First-principles data

[r2SCAN] amorphous InGaZnO4 (a-InGaZnO4), Zn atom (bonded to 4 O; 2.63 Å from the defect) at an O vacancy holding one H (charge -1; as H on metal; the missing O was bonded to 1 In and 2 Ga; nearest metals Ga at 1.7 Å, Ga at 1.8 Å, In at 2.4 Å, Zn at 2.8 Å and Zn at 3.2 Å) (remark: such values missed their lab check; a learned potential made the glass; metals trap two of the electrons, and in HSE06 such forms are almost never as stable as charge +1; the sign means little, as η is near 1): quadrupole coupling C_Q of ⁶⁷Zn = -27.9 MHz, field-gradient asymmetry η = 0.91
[r2SCAN] a-GaZnO (Ga:Zn = 1:5), Zn atom (bonded to 4 O; 3.84 Å from the defect) (the higher in coupling of 2 such) at an O vacancy holding one H (charge -1; as H on metal; the missing O was bonded to 1 Ga and 2 Zn; nearest metals Ga at 1.5 Å, Zn at 1.5 Å, Zn at 1.9 Å, Zn at 3.1 Å and Zn at 3.2 Å) (remark: such values missed their lab check; a learned potential made the glass; it may ionize in a larger cell; metals trap two of the electrons, and in HSE06 such forms are almost never as stable as charge +1): quadrupole coupling C_Q of ⁶⁷Zn = 31.5 MHz, field-gradient asymmetry η = 0.47
[HSE06 on r2SCAN geometries] amorphous In-Zn oxide (In:Zn = 1:1), Zn atom (bonded to 4 O; 3.96 Å from the defect) at interstitial H (charge +1; as a hydroxyl; nearest metals Zn at 2.5 Å, Zn at 2.5 Å, In at 2.6 Å, Zn at 2.9 Å and Zn at 2.9 Å) (remark: such values missed their lab check; a learned potential made the glass): quadrupole coupling C_Q of ⁶⁷Zn = -27.7 MHz
[r2SCAN] a-GaZnO (Ga:Zn = 1:1), Zn atom (neighbours O at 1.95, 1.99, 2.00 and 2.24 Å; nearest metal Zn at 2.76 Å; 3.96 Å from the defect) at an O vacancy (charge +2; the missing O was bonded to 2 Ga and 2 Zn; nearest metals Ga at 1.9 Å, Zn at 2.2 Å, Zn at 2.3 Å, Ga at 3.3 Å and Zn at 3.6 Å) (remark: such values missed their lab check; a learned potential made the glass; includes a lasting rearrangement of the glass; the sign means little, as η is near 1): quadrupole coupling C_Q of ⁶⁷Zn = 24.0 MHz, field-gradient asymmetry η = 0.87
[r2SCAN] amorphous mixed oxide of indium, gallium and zinc in the atomic proportions 4:1:1, Zn atom (neighbours O at 1.93, 1.98, 2.00 and 2.40 Å; H at 1.69 Å; nearest metal Ga at 2.92 Å; 1.69 Å from the defect) at interstitial H (charge -1; as H on metal; nearest metals Zn at 1.7 Å, In at 1.8 Å, Ga at 2.8 Å, In at 3.3 Å and In at 3.4 Å) (remark: such values missed their lab check; a learned potential made the glass; usually not the lowest form at this charge): quadrupole coupling C_Q of ⁶⁷Zn = -21.5 MHz, field-gradient asymmetry η = 0.44
[r2SCAN] amorphous mixed oxide of indium, gallium and zinc in the atomic proportions 2:1:3, Zn atom (bonded to 4 O; 3.56 Å from the defect) at an O vacancy holding two H (charge 0; as two H on metals; the missing O was bonded to 2 In and 2 Zn; nearest metals In at 2.2 Å, In at 2.2 Å, Zn at 2.4 Å, Zn at 3.1 Å and Zn at 3.1 Å) (remark: such values missed their lab check; a learned potential made the glass): quadrupole coupling C_Q of ⁶⁷Zn = 22.3 MHz, field-gradient asymmetry η = 0.81
[LAK on r2SCAN geometries] amorphous Ga-Zn oxide (Ga:Zn = 1:2), Zn atom (neighbours O at 1.92, 2.06 and 2.28 Å; H at 1.55 Å; nearest metal Zn at 3.26 Å; 1.55 Å from the defect) at interstitial H (charge -1; as H on metal; nearest metals Zn at 1.6 Å, Ga at 2.9 Å, Zn at 3.0 Å, Zn at 3.2 Å and Ga at 3.4 Å) (remark: such values missed their lab check; a learned potential made the glass; usually not the lowest form at this charge): quadrupole coupling C_Q of ⁶⁷Zn = -36.5 MHz, field-gradient asymmetry η = 0.68
[LAK on r2SCAN geometries] a-InZnO (In:Zn = 1:5), Zn atom (bonded to 4 O; 3.31 Å from the defect) at an O vacancy holding one H (charge -1; as H on metal; the missing O was bonded to 1 In and 3 Zn; nearest metals Zn at 1.9 Å, Zn at 2.0 Å, Zn at 2.1 Å, In at 2.6 Å and Zn at 3.1 Å) (remark: such values missed their lab check; a learned potential made the glass; metals trap two of the electrons, and in HSE06 such forms are almost never as stable as charge +1): quadrupole coupling C_Q of ⁶⁷Zn = 9.1 MHz
[LAK on r2SCAN geometries] amorphous mixed oxide of indium, gallium and zinc in the atomic proportions 1:3:6, Zn atom (bonded to 3 O at 1.83 to 2.10 Å), defect-free quenched configuration #8 (remark: such values missed their lab check; a learned potential made the glass; the sign means little, as η is near 1): quadrupole coupling C_Q of ⁶⁷Zn = 50.1 MHz
[HSE06 on r2SCAN geometries] a-GaZnO (Ga:Zn = 2:1), Zn atom (bonded to 4 O; 3.43 Å from the defect) at an O vacancy holding two H (charge 0; as two H on metals; the missing O was bonded to 2 Ga and 2 Zn; nearest metals Zn at 1.7 Å, Ga at 2.0 Å, Ga at 2.2 Å, Zn at 2.4 Å and Zn at 3.5 Å) (remark: such values missed their lab check; a learned potential made the glass): quadrupole coupling C_Q of ⁶⁷Zn = 16.7 MHz
[HSE06 on r2SCAN geometries] a-InZnO (In:Zn = 1:3), Zn atom (bonded to 3 O; to 4 O without the defect; 2.67 Å from the defect) at an O vacancy holding one H (charge +1; as H on metal; the missing O was bonded to 4 Zn; nearest metals Zn at 1.9 Å, Zn at 2.0 Å, Zn at 2.1 Å, Zn at 2.7 Å and Zn at 3.4 Å) (remark: such values missed their lab check; a learned potential made the glass; the sign means little, as η is near 1): quadrupole coupling C_Q of ⁶⁷Zn = -53.8 MHz
[r2SCAN] amorphous In-Zn oxide (In:Zn = 1:2), Zn atom (with a share of the trapped electrons; neighbours O at 1.96, 2.01 and 2.04 Å; nearest metal In at 2.61 Å; 1.57 Å from the defect) at an O vacancy (charge 0; the missing O was bonded to 1 In and 3 Zn; nearest metals Zn at 1.6 Å, In at 1.6 Å, Zn at 2.2 Å, Zn at 2.8 Å and In at 3.3 Å) (remark: such values missed their lab check; a learned potential made the glass; it may ionize in a larger cell): quadrupole coupling C_Q of ⁶⁷Zn = 12.8 MHz, field-gradient asymmetry η = 0.82
[HSE06 on r2SCAN geometries] amorphous In-Zn oxide (In:Zn = 2:1), Zn atom (bonded to 3 O; to 4 O without the defect; 2.73 Å from the defect) at an O vacancy holding one H (charge +1; as H on metal; the missing O was bonded to 3 In and 1 Zn; nearest metals In at 2.3 Å, In at 2.4 Å, In at 2.4 Å, Zn at 2.7 Å and In at 2.9 Å) (remark: such values missed their lab check; a learned potential made the glass; the structure isn't a minimum in HSE06; includes a lasting rearrangement of the glass): quadrupole coupling C_Q of ⁶⁷Zn = 54.5 MHz
[LAK on r2SCAN geometries] amorphous In-Ga-Zn oxide (In:Ga:Zn = 4:2:3), Zn atom (bonded to 4 O; 3.86 Å from the defect) at interstitial H (charge +1; as a hydroxyl; nearest metals In at 2.6 Å, In at 2.7 Å, In at 2.8 Å, In at 2.9 Å and Ga at 3.1 Å) (remark: such values missed their lab check; a learned potential made the glass): quadrupole coupling C_Q of ⁶⁷Zn = 9.2 MHz
[r2SCAN] amorphous mixed oxide of indium, gallium and zinc in the atomic proportions 1:1:2, Zn atom (bonded to 4 O; 3.31 Å from the defect) at an O vacancy with one H 3.4 Å away (charge -1; as H on metal; the missing O was bonded to 1 Ga and 3 Zn; the metals nearest to the vacant site are Zn at 1.5 Å, Ga at 1.6 Å, Zn at 2.8 Å, Zn at 3.3 Å and Zn at 3.4 Å) (remark: such values missed their lab check; a learned potential made the glass; metals trap two of the electrons, and in HSE06 such forms are almost never as stable as charge +1): quadrupole coupling C_Q of ⁶⁷Zn = 22.7 MHz, field-gradient asymmetry η = 0.66
[r2SCAN] amorphous mixed oxide of indium, gallium and zinc in the atomic proportions 1:2:1, Zn atom (bonded to 4 O; 3.27 Å from the defect) at interstitial H (charge -1; as a hydroxyl; nearest metals Zn at 2.5 Å, Ga at 2.5 Å, Ga at 2.6 Å, Zn at 2.9 Å and Ga at 3.1 Å) (remark: such values missed their lab check; a learned potential made the glass; it may ionize in a larger cell; metals trap two of the electrons, and in HSE06 such forms are almost never as stable as charge +1; includes a lasting rearrangement of the glass): quadrupole coupling C_Q of ⁶⁷Zn = 17.1 MHz, field-gradient asymmetry η = 0.59